Computed values

Formula & System & Functional & Remark & Result \\
\hline
Pt(111) (clean surface) & tricarbonyl(trimethylenemethane)ruthenium adsorbed on a full inhibitor layer of butanal (bound by butanal → C4H7O* + ½ H2; 5.4 per nm²), 1.67 nm² cell & r2SCAN+rVV10 & the reference layer relaxed to a lower form & shortest distance from the molecule's C to an inhibitor's H 2.70 Å; precursor Ru height relative to the top of the undisturbed layer (highest heavy atom) 3.2 Å; net molecular charge in the adsorbed state (Bader partitioning) -0.01 e \\
OH-covered m-HfO2(-111) (terminal hydroxyls: 2.3 nm⁻², bridging hydroxyls: 2.3 nm⁻²) & reaction MoCl5 → MoCl4* + Cl*, 1.31 nm² cell, gas at 10 Pa & transition-state theory on ωB97M-V//r2SCAN+rVV10 & r2SCAN+rVV10 missed its lab check on sticking probabilities; a higher saddle may lie on the way; an unconfirmed saddle; from a constrained structure, not a true saddle; other bonds change too; the saddle covers only part of the step; the saddle may be that of another motion & base-10 logarithm of the reverse rate coefficient in s⁻¹ at 250 °C 4.3 \\
Ru(0001) (clean surface) & tetrakis(dimethylamido)hafnium adsorbed on a full inhibitor layer of butylsilane (bound by SiH3(nBu) → SiC4H10* + H2; 6.3 per nm²), less one molecule per cell,, 1.57 nm² cell & r2SCAN+rVV10 & not checked against measurements; the reference layer relaxed to a lower form & molecular adsorption energy (negative if bound) -0.63 eV \\
W(110) (clean surface) & reaction Hf(NMe2)4 → C8H23HfN4* + H* (by C-H scission; Hf(NMe2)4 = tetrakis(dimethylamido)hafnium) at a full inhibitor layer of benzoic acid (bound by PhCOOH → C7H5O2* + ½ H2; 2.0 per nm²), less one molecule per cell,, 1.48 nm² cell & optB88-vdW//r2SCAN+rVV10 & not checked against measurements & ETS − E(separated reactants) -1.34 eV; ΔE‡ (from the adsorbed state) 0.34 eV; ETS(inhibited) − ETS(uninhibited), each at its best site 1.58 eV; reaction energy with the products still adsorbed, referenced to the separated reactants -1.83 eV \\
Co(0001) (clean surface) & HfCl4 adsorbed on a full inhibitor layer of trimethoxy(propyl)silane (bound by Si(nPr)(OMe)3 → SiC6H15O3* + ½ H2; 1.4 per nm²), 1.47 nm² cell & transition-state theory on r2SCAN+rVV10 & not checked against measurements; the inhibitors move aside, over an unknown barrier; with estimated vibrations & activation energy of non-dissociative desorption at 250 °C (Arrhenius) 2.23 eV; log10 of the pre-exponential factor for molecular desorption in s⁻¹ at 250 °C 16.3; common logarithm of k_des in s⁻¹ for the molecularly adsorbed species leaving intact at 150 °C -10.3; common logarithm of k_des in s⁻¹ for the molecularly adsorbed species leaving intact at 250 °C -5.2; common logarithm of k_des in s⁻¹ for the molecularly adsorbed species leaving intact at 350 °C -1.7 \\
hydroxylated hexagonal La2O3(0001), with 10.0 OH per nm² & reaction Hf(NMe2)4 → Hf(NMe2)3* + NMe2* (Hf(NMe2)4 = tetrakis(dimethylamido)hafnium), 1.20 nm² cell & rev-vdW-DF2//r2SCAN+rVV10 & r2SCAN+rVV10 missed its lab check on barriers; a lower path may exist; the slab has a lower form; the surface has many forms, and lower ones may exist & ETS − E(separated reactants) -0.33 eV \\
amorphous WO3 with 4.1 OH per nm² (a model of tungsten's native oxide), carrying the product of MoO2(acac)2 → MoO2(acac)* + acac* & reaction MoO2(acac)* + H2 → (MoO2(acac)·H2)* (with its H-H bond parted), 1.46 nm² cell & optB88-vdW//r2SCAN+rVV10 & not checked against measurements; one patch of a glass that a learned potential made; other bonds change too; the path was followed in a higher electronic state; the precursor's own reaction is doubtful & reaction energy with the products still adsorbed, referenced to the separated reactants 0.03 eV \\
TiN (100), bare & reaction [C4H9S]* + Y(MeCp)3 → MeCp* + [C4H9S]Y(MeCp)2 (Y(MeCp)3 = tris(methylcyclopentadienyl)yttrium) at a full inhibitor layer of butanethiol (bound by BuSH → C4H9S* + ½ H2; 5.6 per nm²), 1.78 nm² cell, gas at 10 Pa & transition-state theory on rev-vdW-DF2//r2SCAN+rVV10 & not checked against measurements; an inhibitor lifts off the surface, over an unknown barrier; from a constrained structure, not a true saddle; its electronic state is in doubt; the reference layer relaxed to a lower form; with estimated vibrations & Arrhenius activation energy at 250 °C, relative to the adsorbed state 5.18 eV; log k (base 10, k in s⁻¹) for the surface reaction from the adsorbed state at 250 °C -36.6 \\